{"compound": "bare monoclinic HfO2(-111)", "system": "one impact of a neutral 5 eV Cl atom, incident along the normal, aimed at a point 0.1 Å from the highest Hf atom, on a line that passes 1.69 Å from O at the top and 0.10 Å from Hf 0.9 Å below the top, slab at 0 K, at the moment of the greatest force on the projectile", "method": "r2SCAN+rVV10 on r2SCAN geometries", "remark": "not checked against measurements; one trajectory, not a mean", "potential energy V (zero for the slab at rest with the projectile far away) [eV]": 3.82}